Task: estimate the DFT-r2SCAN result for tetragonal BaNb2Ni (#129).
Answer: largest site-resolved magnetic moment 0.09 Bohr magnetons, magnetisation μ_0M 0.05 T and Fermi-level spin polarization magnitude 4 %

Q: What does r2SCANh give for MnBr2 (P-3)?
A: The largest site-resolved magnetic moment is 4.55 Bohr magnetons, the magnetisation μ_0M is 0.52 T and the FM stabilisation energy against the most favourable competing order is -15 meV per magnetic atom.
In experiments on MnBr2 (CdI2 type, P-3m1), the ordered moment is 5 μB (for Mn).

Task: estimate the DFT-r2SCAN result for monoclinic Ga2Mn3Ni6RuSc6 (#12) (remark: the magnetic order is undecided).
Answer: largest site-resolved magnetic moment 3.09 Bohr magnetons, magnetisation μ_0M 0.13 T, Fermi-level spin polarization magnitude 3 % and FM stabilisation energy against the most favourable competing order -176 meV per magnetic atom

Q: What does r2SCAN+rVV10 give for monoclinic AsCrFMn (#11)?
A: The largest site-resolved magnetic moment is 4.23 Bohr magnetons, the magnetisation μ_0M is 0.49 T, the Fermi-level spin polarization magnitude is 23 % and the FM stabilisation energy against the most favourable competing order is -102 meV per magnetic atom.

Q: What does r2SCAN+rVV10 give for tetragonal Cu3P2Ti (#123) (remark: the magnetic order is undecided)?
A: The largest site-resolved magnetic moment is 0.38 Bohr magnetons, the magnetisation μ_0M is 0.00 T, the Fermi-level spin polarization magnitude is 0.00 % and the FM stabilisation energy against the most favourable competing order is -1 meV per magnetic atom.

Q: What does r2SCAN+U give for monoclinic CoO6Pd2Zr (#10) (remark: the magnetic order is undecided)?
A: The largest site-resolved magnetic moment is 2.57 Bohr magnetons, the magnetisation μ_0M is 0.30 T, the Fermi-level spin polarization magnitude is 52 % and the FM stabilisation energy against the most favourable competing order is 0.0 meV per magnetic atom.

Task: estimate the DFT-r2SCAN result for orthorhombic AsC3Sc5 (#58) (remark: the magnetic order is undecided).
Answer: largest site-resolved magnetic moment 0.17 Bohr magnetons, magnetisation μ_0M 0.03 T and Fermi-level spin polarization magnitude 31 %

Task: estimate the DFT-r2SCAN result for orthorhombic LiMoS4Ti (#74).
Answer: largest site-resolved magnetic moment 1.75 Bohr magnetons, magnetisation μ_0M 0.00 T and FM stabilisation energy against the most favourable competing order -102 meV per magnetic atom

Q: What does r2SCAN+U give for trigonal GeNiO6W (#158) (remark: the magnetic order is undecided)?
A: The largest site-resolved magnetic moment is 1.71 Bohr magnetons, the magnetisation μ_0M is 0.00 T and the FM stabilisation energy against the most favourable competing order is 0.0 meV per magnetic atom.

Task: estimate the DFT-r2SCAN result for orthorhombic Ag6CoSn (#59).
Answer: largest site-resolved magnetic moment 2.14 Bohr magnetons and Fermi-level spin polarization magnitude 24 %

Q: What does r2SCAN+rVV10 give for triclinic CuO6Sc2Te (#2)?
A: The largest site-resolved magnetic moment is 0.66 Bohr magnetons, the magnetisation μ_0M is 0.00 T and the FM stabilisation energy against the most favourable competing order is -2 meV per magnetic atom.

Task: estimate the DFT-r2SCAN result for cubic Co2GaV (#225).
Answer: largest site-resolved magnetic moment 1.12 Bohr magnetons, magnetisation μ_0M 0.50 T, Fermi-level spin polarization magnitude 100 % and FM stabilisation energy against the most favourable competing order 102 meV per magnetic atom
In the lab, it shows a saturation moment per atom of 0.487 μB (at 4.2 or 5 K).

Task: estimate the DFT-r2SCAN result for LiTcO3 (R3c).
Answer: largest site-resolved magnetic moment 0.92 Bohr magnetons, magnetisation μ_0M 0.00 T, Fermi-level spin polarization magnitude 0.00 % and FM stabilisation energy against the most favourable competing order -56 meV per magnetic atom

Q: What does r2SCAN+U+rVV10 give for trigonal Bi2Fe2O5 (#147) (remark: the magnetic order is undecided)?
A: The largest site-resolved magnetic moment is 4.05 Bohr magnetons, the magnetisation μ_0M is 0.00 T, the Fermi-level spin polarization magnitude is 0.00 % and the FM stabilisation energy against the most favourable competing order is -163 meV per magnetic atom.

Q: What does r2SCAN+rVV10 give for hexagonal NbSe4V (#194)?
A: The largest site-resolved magnetic moment is 1.23 Bohr magnetons, the magnetisation μ_0M is 0.00 T, the Fermi-level spin polarization magnitude is 0.00 % and the FM stabilisation energy against the most favourable competing order is -11 meV per magnetic atom.

Task: estimate the r2SCAN+rVV10 result for triclinic FeLa2RhTe6 (#2).
Answer: largest site-resolved magnetic moment 3.12 Bohr magnetons and FM stabilisation energy against the most favourable competing order -93.9 meV per magnetic atom